Within r2SCAN meta-GGA, Au on Ti's site in tetragonal BaTiO3 (P4mm) (remark: the perfect host is probably unstable at 0 K) is found to have a minimum Au–O interatomic distance in charge state -3 of 2.20 Å and a gold displacement from the lattice site in the -3 charge state of 0.09 Å.